{"formula": "alpha-magnesium pyrovanadate", "sg": "#14", "case": "vanadium vacancy (Vac(V)), Wyckoff position 4e (0.36, 0.74, 0.03), at the chemical potential limit most favorable to the defect", "xc": "r²SCAN with HSE06 band edges", "remark": "further charges may be stable", "ΔE_f(q = -3) with the Fermi energy at the VBM [eV]": 15.99, "ΔE_f(q = -4) with the Fermi energy at the VBM [eV]": 21.14, "ΔE_f(q = -5) with the Fermi energy at the VBM [eV]": 25.19}
{"formula": "zinc-blende indium monophosphide", "sg": "#216", "case": "vacancy–N complex (V(In)–N(P))", "xc": "r2SCAN meta-GGA", "remark": "N_P–v_In(+3) can rearrange into a lower defect; the host may rearrange around N_P–v_In(+3); N_P–v_In can rearrange into a lower defect", "metastable E(3+/2+) - E_VBM [eV]": 0.25}
{"formula": "Al4SiC4", "sg": "#186", "case": "substitutional B on the Si site (B(Si))", "xc": "r²SCAN with HSE06 band edges", "remark": "further charges may be stable", "zero-phonon energy for electron capture at a centre of charge 0 [eV]": 1.46, "relaxation energy E_rel (electron capture, initial charge 0) [eV]": 0.63, "mean phonon energy of the q → q − 1 electron-capture transition with q = 0 [meV]": 65, "lower-bound estimate of the Huang–Rhys parameter S for electron trapping in charge state 0": 9.6, "classical barrier for electron capture by multiphonon emission at a center of charge 0 [eV]": 0.27, "emission peak energy for radiative electron capture in charge state 0 [eV]": 0.83}
{"formula": "monoclinic HfO2", "sg": "P21/c", "case": "Sc on Hf's site next to Zr on Hf's site", "xc": "r2SCAN meta-GGA", "binding energy E_b (Sc(Hf)[−] + Zr(Hf)[0] → (Sc(Hf)–Zr(Hf))[−], energy released on pairing) [eV]": 0.02}
{"formula": "WAl12 (110)", "sg": "#204", "case": "top layer a half layer of Al, then 2 Al and 2 Al", "xc": "r2SCAN meta-GGA", "surface formation energy [J m⁻²]": 1.18}
{"formula": "Ba2GeAs2", "sg": "#14", "xc": "r²SCAN+rVV10", "distance to the convex hull [meV atom⁻¹]": 0.0, "atomization energy per atom [eV per atom]": 4.04, "mass per unit volume [g/cm3]": 5.29}
{"formula": "ordered CdTe0.8S0.2 (11-20)", "sg": "#160", "case": "top layer Cd5Te4S, then Cd5Te4S, from the bulk band edges", "xc": "r²SCAN+rVV10", "conduction band minimum below the vacuum level [eV]": 4.74}
{"formula": "La3Pd4 (10-11)", "sg": "#148", "case": "top layer a half layer of Pd, then Pd and La", "xc": "r2SCAN meta-GGA", "vacuum work function [eV]": 2.77}